Computed values

## zinc-blende SiC, Ta-on-C substitution (Ta_{C}), charge +3, Ta relaxed off the site, like an interstitial beside a vacancy, no free-carrier scattering, 1e20 defects/cm³
HSE06 (partly with r2SCAN force constants) + T-matrix and Boltzmann transport results
remark: the same calculation in r2SCAN missed its lab check on dopants that give free carriers; the defect's scattering is probably a little low; may not be converged in the phonon mesh
κL (300 K, defect IFC perturbation only): 194 W m⁻¹ K⁻¹